1. ordered Sn<sub>0.5</sub>Si<sub>0.5</sub>O<sub>2</sub>(100) in P2<sub>1</sub>, no. 4, 13.9 Å film: DFT (PBE) mean nearest-neighbor separation 1.694 Å, z<sub>max</sub> − z<sub>min</sub> of the slab's atomic positions 11.70 Å, shortest interatomic distance 1.608 Å
2. LaY<sub>2</sub>H<sub>6</sub>F<sub>3</sub> in R-3m, no. 166: revPBE electron effective mass m* 0.31 m₀
3. MoAlB MAB phase in Cmcm, (001) surface, 6.2 Å film: r2SCAN meta-GGA E<sub>vac</sub> − E<sub>F</sub> 4.44 eV
4. C54 TiGe2 in Fddd: WC electronic DOS in a window of about ±0.2 eV centered on the Fermi energy 0.366 states/eV per atom